Simulation summary

- HfCuSiAs in P4/nmm, +2.25% shear strain between [001] and [100]: hybrid DFT (HSE06) calculated band gap 0.0 eV
- In2AlGa3Se6 in P-1, P-1 order with 20% unlike pairs: r2SCAN+D3(BJ) (remark: doubtful: it includes the strain energy of another functional's geometry) energy of formation -0.7 eV/atom
- YScO4 in Cm: DFT (r2SCAN) (remark: doubtful) hole mass (harmonic mean over directions) 1.931 m_e
- cubic perovskite PbMoO3: WC (remark: doubtful: it includes the strain energy of another functional's geometry) energy of formation -1.6 eV/atom
- VRuCoAl in P4mm: DFT (r2SCAN) bulk modulus 214 GPa
- LiHTe in Pmc2_1, (100)-plane biaxial strain: +2.25%, cell clamped out of plane: BLYP calculated band gap 2.0 eV
- ZrS3 in P21/m: HSE06+D3 volume 21 Å³/atom
- Co6Ru in C2/m: DFT (r2SCAN) density of states within about 0.2 eV of the Fermi level 0.725 states/eV per atom, spin polarisation near the Fermi level -40.34 %, largest spin moment on one atom 1.923 μB
- Co3Pt2Fe3 in R-3m: MACE-MPA-0 (machine-learned potential) (remark: without LO-TO splitting) top optical phonon 227 cm-1
- CsPdBr3 in P6_3/mmc: DFT-PBEsol volume 29 Å³/atom
- NpCl3 in P6_3/m, ε_[0001] = +1.5%, uniaxial: hybrid DFT (HSE06) onset of strong absorption (10 per μm) 3.317 eV, reflectance at 589 nm 15.20 %, refractive index at 589 nm 2.278, extinction coefficient at 589 nm 0.000, refractive index at 193 nm 2.271, extinction coefficient at 193 nm 0.312
- Fe7Co5PtNi in P4mm: revTPSS density of states within about 0.4 eV of the Fermi level 0.836 states/eV per atom, spin polarisation near the Fermi level -65.44 %, largest spin moment on one atom 2.919 μB